[PBEsol on rescaled r2SCAN geometries] titanium disilicide (TiSi2) in Fddd, freestanding NW (wire axis ∥ [100], D = 0.58 nm), axes chosen so that a < b < c, 9-atom Ti3Si6 repeat unit (remark: this method missed its lab check on elements' work functions; partly reconstructed from the ideal cut; counted from a Fermi level inside its gap): WF = 4.02 eV
[r²SCAN] scandium trialuminide (Al3Sc) in Pm-3m, freestanding NW (wire axis ∥ [110], D = 1.16 nm), modeled as a periodic Al27Sc9 cell of 36 atoms (remark: this method missed its lab check on elements' work functions): WF = 3.96 eV
[rev-vdW-DF2] Al(CH3) adlayer on the Al-terminated Al3Ta(110) surface, periodic surface cell of 1.4 square nanometres (remark: lies above a mixture of thinner and denser layers in rev-vdW-DF2): work function of the adsorbate-covered surface at 2.9 per nm² = 4.23 eV, average Bader charge per adsorbate at a coverage of 2.9 nm⁻² = 0.08 e, work function of the adsorbate-covered surface at 4.3 per nm² = 4.50 eV, average Bader charge per adsorbate at a coverage of 4.3 nm⁻² = 0.12 e
[r2SCAN+rVV10] fully strained (unrelaxed in-plane) epitaxial Rh layer on Hf(0001), 2 ML coverage (remark: the slab's magnetism may be an artefact): work function (WF) = 4.58 eV, shortest interfacial bond length to substrate Hf = 2.64 angstrom, absolute Hirshfeld spin moment per atom of the top layer = 1.48 μB, d-band center of the top layer relative to the Fermi level = -1.47 eV
[rev-vdW-DF2//r2SCAN+rVV10] NiAl(110) surface carrying 13.0 adsorbed sulfur atoms per nm², with no adsorbates beforehand, in-plane supercell area: 0.92 nm2 (remark: a rebuilt layer, which a real surface needn't reach; r2SCAN+rVV10 missed its lab check on level shifts): work function (WF) = 5.44 eV, work function change relative to the unmodified surface = 0.55 eV
[RPBE on rescaled r2SCAN geometries] Mo in Im-3m, free-standing 3.94 nm thick (100) film, 25 atomic layers (remark: this method missed its lab check on elements' work functions): WF = 3.65 eV
[r2SCAN+rVV10] bare W(110) surface, inhibitor layer of hexafluoroacetylacetone (enol) (bound by Hhfac → C5HO2F6* + ½ H2), A = 1.48 nm², θ = 0.7 molecules nm⁻²: surface work function = 5.07 eV
[rev-vdW-DF2] PF3/Ir(111), periodic surface cell of 1.03 square nanometres (remark: at best metastable in rev-vdW-DF2; a forced packing, past saturation): work function of the adsorbate-covered surface at 7.8 per nm² = 5.81 eV, average Bader charge per adsorbate at a coverage of 7.8 nm⁻² = 0.12 e
[r2SCAN+rVV10] fully strained (unrelaxed in-plane) epitaxial Pt layer on Pd(100), 3 ML coverage (remark: the slab's magnetism may be an artefact): work function (WF) = 5.82 eV, shortest interfacial bond length to substrate Pd = 2.77 angstrom, first-layer Bader charge per atom = -0.06 e, absolute Hirshfeld spin moment per atom of the top layer = 0.22 μB, d-band center of the top layer relative to the Fermi level = -2.29 eV
[RPBE on rescaled r2SCAN geometries] molybdenum disilicide (MoSi2) in I4/mmm, free-standing (110) nanofilm (thickness 1.81 nm), 8 ML thick (remark: this method missed its lab check on elements' work functions): WF = 4.00 eV
[r2SCAN+rVV10] one Rh atom on free-standing graphene with a four-atom hole (one C and its three neighbours), where it lands, in a periodic sheet of 68 atoms: work function of the face carrying the atom = 4.84 eV
[r2SCAN+rVV10] one Cu adatom on free-standing graphene with a ring vacancy, i.e. six atoms of one hexagon missing, as adsorbed, periodic sheet model with 66 atoms: work function of the face carrying the atom = 4.81 eV
[rev-vdW-DF2] an adlayer of Al(CH3) on Al/Rh-terminated RhAl(110), 1.01 nm² cell: work function of the adsorbate-covered surface at 5.9 per nm² = 3.98 eV, average Bader charge per adsorbate at a coverage of 5.9 nm⁻² = 1.07 e, work function of the adsorbate-covered surface at 6.9 per nm² = 3.89 eV, average Bader charge per adsorbate at a coverage of 6.9 nm⁻² = 1.07 e, work function of the adsorbate-covered surface at 7.9 per nm² = 3.85 eV, average Bader charge per adsorbate at a coverage of 7.9 nm⁻² = 1.07 e
[rev-vdW-DF2] NO/ScSi(010) adlayer (Sc/Si-terminated substrate, cell axes c < a < b), periodic surface cell of 1.16 square nanometres (remark: the surface itself rearranges; lies above a mixture of thinner and denser layers in rev-vdW-DF2; the program warned about an electronic state): work function of the adsorbate-covered surface at 5.2 per nm² = 4.29 eV, average Bader charge per adsorbate at a coverage of 5.2 nm⁻² = -2.00 e
[r2SCAN+rVV10] pseudomorphic Nb on Ir(110), 2 monolayers: work function (WF) = 3.82 eV, shortest interfacial bond length to substrate Ir = 2.74 angstrom, first-layer Bader charge per atom = 0.76 e, absolute Hirshfeld spin moment per atom of the top layer = 0.27 μB, d-band center of the top layer relative to the Fermi level = 0.79 eV
[rev-vdW-DF2] isolated Li atom on substrate-free 1H-NbS2 single layer with a through-thickness S divacancy, one S atom missing from each face at the same lateral site, as adsorbed, periodic sheet model with 46 atoms: work function of the face carrying the atom = 5.37 eV
[r²SCAN] tungsten disilicide (WSi2) in I4/mmm, free-standing (110) nanofilm (thickness 2.27 nm), 10 ML thick (remark: this method missed its lab check on elements' work functions): WF = 4.17 eV
[PBEsol on rescaled r2SCAN geometries] tantalum arsenide (TaAs) in I41md, freestanding NW (wire axis ∥ [110], D = 0.95 nm), modeled as a periodic Ta10As10 cell of 20 atoms (remark: this method missed its lab check on elements' work functions; partly reconstructed from the ideal cut; counted from a Fermi level inside its gap): WF = 4.39 eV
[RPBE//r2SCAN+rVV10] TiN(100) surface carrying 2.8 adsorbed hydrogen atoms per nm², with no adsorbates beforehand, in-plane supercell area: 0.71 nm2: work function (WF) = 4.30 eV, work function change relative to the unmodified surface = 1.66 eV
[rev-vdW-DF2] atomic nitrogen overlayer on the Ni/Si-terminated (010) surface of NiSi (b < a < c setting), periodic surface cell of 1.16 square nanometres (remark: the surface itself rearranges): work function of the adsorbate-covered surface at 8.7 per nm² = 5.09 eV, average Bader charge per adsorbate at a coverage of 8.7 nm⁻² = -1.90 e, work function of the adsorbate-covered surface at 10.4 per nm² = 5.21 eV, average Bader charge per adsorbate at a coverage of 10.4 nm⁻² = -1.94 e, work function of the adsorbate-covered surface at 12.1 per nm² = 5.36 eV, average Bader charge per adsorbate at a coverage of 12.1 nm⁻² = -1.91 e
[r2SCAN+rVV10] O/Cu(100) with 15.8 O atoms nm⁻² adsorbed on the originally clean surface, in-plane supercell area: 1.01 nm2 (remark: a rebuilt layer, which a real surface needn't reach; r2SCAN+rVV10's magnetism here may be an artefact; this method missed its lab check on level shifts): work function (WF) = 5.70 eV, work function change relative to the unmodified surface = 1.10 eV
[PBEsol on rescaled r2SCAN geometries] RuAl in Pm-3m, free-standing 0.78 nm thick (111) film, 9 atomic layers, both faces Al-terminated, with 6.5 Cl atoms/nm² adsorbed in an ordered layer on the top face (remark: this method missed its lab check on elements' work functions): (Φ_top + Φ_bottom)/2 = 4.82 eV
[rev-vdW-DF2] adlayer of dmpd on Ru(0001), 1.02 nm² cell, dmpd: 2,4-dimethylpentadienyl: work function of the adsorbate-covered surface at 1.0 per nm² = 4.07 eV, average Bader charge per adsorbate at a coverage of 1.0 nm⁻² = -0.61 e, work function of the adsorbate-covered surface at 2.0 per nm² = 3.45 eV, average Bader charge per adsorbate at a coverage of 2.0 nm⁻² = -0.72 e, work function of the adsorbate-covered surface at 2.9 per nm² = 2.98 eV, average Bader charge per adsorbate at a coverage of 2.9 nm⁻² = -0.74 e
[PBEsol on rescaled r2SCAN geometries] tantalum (Ta) in Im-3m, freestanding NW (wire axis ∥ [100], D = 0.79 nm), periodic cell containing 9 atoms (remark: this method missed its lab check on elements' work functions): WF = 4.03 eV